crystal; symmetry; case; functional; remark; result
δ-niobium(III) nitride; -; under 4.5 GPa; r²SCAN; -; "near-Fermi-level density of states (DOS, window half-width ≈ 0.2 eV) 0.493 states/eV per atom; average band velocity magnitude at E_F 8.229 10⁵ m/s"
NaCl-type scandium monobismuthide; -; -; PBEsol; -; "near-Fermi-level density of states (DOS, window half-width ≈ 0.2 eV) 0.202 states/eV per atom; average band velocity magnitude at E_F 6.048 10⁵ m/s"
Sc2PCl3; P4/mmm; in the Sc2PBr3 lattice; r²SCAN; -; near-Fermi-level density of states (DOS, window half-width ≈ 0.2 eV) 0.302 states/eV per atom
La2FeAlO6; P4/mmm; under 20 GPa; PBE; -; "near-Fermi-level density of states (DOS, window half-width ≈ 0.2 eV) 0.236 states/eV per atom; electron spin polarization in an energy window around E_F -58.80 %"
Ni2Ge (dinickel germanide); P63/mmc; +2% biaxial strain parallel to (0001), zero out-of-plane strain; PBE; -; "near-Fermi-level density of states (DOS, window half-width ≈ 0.2 eV) 0.661 states/eV per atom; strain-induced change in total energy 12.28 meV per atom; average in-plane stress (σ_xx + σ_yy)/2 (tensile > 0) 8.277 GPa"
Li2TlAl; Fm-3m; -; vdW-DF2; -; "near-Fermi-level density of states (DOS, window half-width ≈ 0.2 eV) 0.351 states/eV per atom; G_H 13.75 GPa; Hill-averaged Young's modulus 34.86 GPa; C11 31.91 GPa; C12 21.51 GPa; C44 25.75 GPa"
Pt3Zn5; Pmm2; under biaxial strain of -0.75% in the (001) plane; optB88-vdW; -; near-Fermi-level density of states (DOS, window half-width ≈ 0.2 eV) 0.324 states/eV per atom
ZrTi2VSi4; Pmm2; under 8 GPa; PBE; -; near-Fermi-level density of states (DOS, window half-width ≈ 0.2 eV) 0.555 states/eV per atom
Pt2GeSi; Pmn21; under biaxial strain of +1% in the (010) plane; vdW-DF; -; near-Fermi-level density of states (DOS, window half-width ≈ 0.2 eV) 0.238 states/eV per atom
TiWAl2; Pmmm; -; TPSS; -; "near-Fermi-level density of states (DOS, window half-width ≈ 0.2 eV) 0.509 states/eV per atom; average band velocity magnitude at E_F 4.254 10⁵ m/s"
LiAlPBr; P63mc; on the lattice of LiAlPCl; PBEsol; -; near-Fermi-level density of states (DOS, window half-width ≈ 0.2 eV) 0.245 states/eV per atom
PtPd3SiGe3; Pm; under biaxial strain of -1% in the (001) plane; MS2; -; near-Fermi-level density of states (DOS, window half-width ≈ 0.2 eV) 0.261 states/eV per atom
PdNi; P-3m1; under biaxial strain of -1% in the (0001) plane; PBEsol; -; "near-Fermi-level density of states (DOS, window half-width ≈ 0.2 eV) 1.944 states/eV per atom; average band velocity magnitude at E_F 2.160 10⁵ m/s; electron spin polarization in an energy window around E_F -72.79 %; largest single-site spin moment (m_max) 0.784 μ_B; strain-induced change in total energy 2.549 meV per atom; average in-plane stress (σ_xx + σ_yy)/2 (tensile > 0) -3.248 GPa"
Ni2In3; P-3m1; under biaxial strain of +0.5% in the (11-20) plane; WC; -; near-Fermi-level density of states (DOS, window half-width ≈ 0.2 eV) 0.330 states/eV per atom
ThAu2; P6/mmm; under 3 GPa; AM05; -; "near-Fermi-level density of states (DOS, window half-width ≈ 0.2 eV) 0.585 states/eV per atom; average band velocity magnitude at E_F 5.091 10⁵ m/s"
Fe2O3 (diiron trioxide); R-3c; +3% biaxial strain parallel to (0001), zero out-of-plane strain; PBEsol; doubtful: the average over energy may be far from the value at the Fermi level itself, and can even change the other way; near-Fermi-level density of states (DOS, window half-width ≈ 0.2 eV) 0.887 states/eV per atom
SrAl4; I4/mmm; -0.8% biaxial strain in the (100) plane; PBEsol; -; "near-Fermi-level density of states (DOS, window half-width ≈ 0.2 eV) 0.255 states/eV per atom; strain-induced change in total energy 0.783 meV per atom; average in-plane stress (σ_xx + σ_yy)/2 (tensile > 0) -0.777 GPa"
HfRh3; Pm-3m; -3.6% biaxial strain in the (001) plane; LDA; -; "near-Fermi-level density of states (DOS, window half-width ≈ 0.2 eV) 0.897 states/eV per atom; average band velocity magnitude at E_F 4.401 10⁵ m/s"
LiTaF3; P63/mmc; -2.4% [1-100] uniaxial strain; r²SCAN; -; "near-Fermi-level density of states (DOS, window half-width ≈ 0.2 eV) 0.959 states/eV per atom; strain-induced change in total energy -0.018 meV per atom; uniaxial stress (tension positive) -0.021 GPa"
TiMoCo4; F-43m; -; PBEsol; -; near-Fermi-level density of states (DOS, window half-width ≈ 0.2 eV) 1.743 states/eV per atom
CrVO3; R3c; +4.5% shear strain between [1-100] and [11-20]; PBE; -; "near-Fermi-level density of states (DOS, window half-width ≈ 0.2 eV) 0.498 states/eV per atom; electron spin polarization in an energy window around E_F -100 %; largest single-site spin moment (m_max) 2.098 μ_B; strain-induced change in total energy 5.290 meV per atom; shear stress 3.842 GPa"
NdS (neodymium monosulfide); Fm-3m; -; PBE; -; "near-Fermi-level density of states (DOS, window half-width ≈ 0.2 eV) 1.850 states/eV per atom; average band velocity magnitude at E_F 1.268 10⁵ m/s; electron spin polarization in an energy window around E_F 84.89 %; largest single-site spin moment (m_max) 3.199 μ_B"
Ta2MoCN2; Amm2; -; r2SCAN+rVV10; -; near-Fermi-level density of states (DOS, window half-width ≈ 0.2 eV) 0.158 states/eV per atom
TaN (tantalum(III) nitride); P63mc; -; PBEsol; -; near-Fermi-level density of states (DOS, window half-width ≈ 0.2 eV) 0.207 states/eV per atom
VW3MoC4N; Cm; -; SCAN; -; near-Fermi-level density of states (DOS, window half-width ≈ 0.2 eV) 0.153 states/eV per atom
Mg3O2Te; P-3m1; -; PBE; -; near-Fermi-level density of states (DOS, window half-width ≈ 0.2 eV) 0.202 states/eV per atom
WReS4; P-6m2; -; PBE+D3(BJ); -; near-Fermi-level density of states (DOS, window half-width ≈ 0.2 eV) 0.599 states/eV per atom
Nb2Ru3Co3; P-4m2; +1% uniaxial strain along [100], other dimensions held; PBEsol; -; "near-Fermi-level density of states (DOS, window half-width ≈ 0.2 eV) 1.082 states/eV per atom; strain-induced change in total energy 1.209 meV per atom; uniaxial stress (tension positive) 3.627 GPa"
KTl2Bi; Fm-3m; -; PBEsol; -; "near-Fermi-level density of states (DOS, window half-width ≈ 0.2 eV) 0.150 states/eV per atom; average band velocity magnitude at E_F 6.626 10⁵ m/s"
ZrNiSi2; P4/mmm; in the TiNiSi2 lattice; PBEsol; -; "near-Fermi-level density of states (DOS, window half-width ≈ 0.2 eV) 0.390 states/eV per atom; average band velocity magnitude at E_F 5.332 10⁵ m/s; largest single-site spin moment (m_max) 0.000 μ_B"
MnCoPd3Ni3; Pmm2; -; r²SCAN; -; "near-Fermi-level density of states (DOS, window half-width ≈ 0.2 eV) 0.661 states/eV per atom; electron spin polarization in an energy window around E_F -58.23 %; largest single-site spin moment (m_max) 3.978 μ_B"
InGaAsSb; R3m; under biaxial strain of +3.6% in the (0001) plane; r²SCAN; -; near-Fermi-level density of states (DOS, window half-width ≈ 0.2 eV) 0.089 states/eV per atom